Rb2MnCl6 (No. 225) by r2SCAN+U+rVV10 → stiffness matrix element C11 29.4 GPa, stiffness matrix element C12 14.2 GPa, stiffness matrix element C44 13.7 GPa